DFT results

B2 MnAu (space group No. 221), +3% equibiaxial strain in (111), other strain components zero by AM05 -> density of electronic states g(E) within roughly 0.4 eV on either side of the Fermi level 0.587 states/eV per atom, largest atomic spin magnetic moment 4.002 μ_B [experimental value: unstrained MnAu (CsCl type, tetragonally distorted at room temperature, P4/mmm): ordered moment = 4.6 μB (for Mn, extrapolated to 0 K)]
TaP4 (space group P4/mmm) by LAK -> density of electronic states g(E) within roughly 0.4 eV on either side of the Fermi level 0.351 states/eV per atom
B2AlP3 (space group P3m1) by PBEsol (remark: doubtful) -> density of electronic states g(E) within roughly 0.4 eV on either side of the Fermi level 0.090 states/eV per atom
trigonal Sn$_{2}$Ge$_{3}$Pb$_{7}$ (space group No. 156) by rSCAN -> density of electronic states g(E) within roughly 0.4 eV on either side of the Fermi level 0.293 states/eV per atom
rhombohedral Mo$_{2}$CrN$_{3}$ (space group No. 148) by PBEsol -> density of electronic states g(E) within roughly 0.4 eV on either side of the Fermi level 0.598 states/eV per atom, spin polarization near the Fermi level 5.04 %, largest atomic spin magnetic moment 0.442 μ_B
Ti4Ta4CN7 (space group Amm2) by PBEsol -> density of electronic states g(E) within roughly 0.4 eV on either side of the Fermi level 0.404 states/eV per atom
hexagonal SbVSe$_{4}$ (space group No. 187), AFM stacking of FM (0001) layers by LDA -> density of electronic states g(E) within roughly 0.4 eV on either side of the Fermi level 0.578 states/eV per atom, largest atomic spin magnetic moment 0.958 μ_B, relative energy vs. FM start 5.30 meV per V atom
HfV3O8 (space group Immm) by BLYP -> density of electronic states g(E) within roughly 0.4 eV on either side of the Fermi level 0.500 states/eV per atom, spin polarization near the Fermi level 93.14 %, largest atomic spin magnetic moment 1.048 μ_B
tetragonal Fe$_{5}$B$_{2}$Si (space group No. 140) by RPBE -> density of electronic states g(E) within roughly 0.4 eV on either side of the Fermi level 0.828 states/eV per atom, spin polarization near the Fermi level -41.02 %, largest atomic spin magnetic moment 2.113 μ_B
Hf4Ni7Ge6 (space group Im-3m), +1.5% biaxial strain in the (001) plane by LDA -> density of electronic states g(E) within roughly 0.4 eV on either side of the Fermi level 0.735 states/eV per atom
cubic Pt$_{2}$Hg$_{2}$O$_{7}$ (space group No. 227) by PBEsol (remark: doubtful: the average over energy may be far from the value at the Fermi level itself, and can even change the other way) -> density of electronic states g(E) within roughly 0.4 eV on either side of the Fermi level 0.493 states/eV per atom
rhombohedral Ti$_{4}$Co$_{7}$Ge$_{3}$Si$_{3}$ (space group No. 160), at 8 GPa by LAK -> density of electronic states g(E) within roughly 0.4 eV on either side of the Fermi level 0.723 states/eV per atom
black arsenic by LDA -> density of electronic states g(E) within roughly 0.4 eV on either side of the Fermi level 0.129 states/eV per atom
ScMn4Al8 (space group I4/mmm), +1% uniaxial strain along [100] by r2SCAN -> density of electronic states g(E) within roughly 0.4 eV on either side of the Fermi level 0.564 states/eV per atom
CsW3Cl9 (space group P-3) by r2SCAN (remark: doubtful: the average over energy may be far from the value at the Fermi level itself, and can even change the other way) -> density of electronic states g(E) within roughly 0.4 eV on either side of the Fermi level 0.358 states/eV per atom
rhombohedral V$_{2}$CoNiSi$_{8}$ (space group No. 160), under biaxial strain of +1% in the (0001) plane by rev-vdW-DF2 -> density of electronic states g(E) within roughly 0.4 eV on either side of the Fermi level 0.465 states/eV per atom, strain energy per atom 2.735 meV per atom, mean biaxial stress (tension positive) 2.888 GPa